Simulation summary

NiV in Pm-3m by GGA-PBEsol -> ΔHf 0.02 eV per atom
TiNbSb in I4mm by r²SCAN -> electrical resistivity at 300 K 27.9 μΩ cm
ordered CdS0.25Se0.25Te0.5 in R3m, under 3 GPa pressure by r²SCAN -> min. optical phonon freq. at Γ (imag. as negative) 46.00 1/cm
LaFBr2 in P6_3/mmc, +1.5% strain along the [11-20] axis, no transverse cell relaxation by r2SCAN+D3(BJ) -> min. optical phonon freq. at Γ (imag. as negative) 16.45 1/cm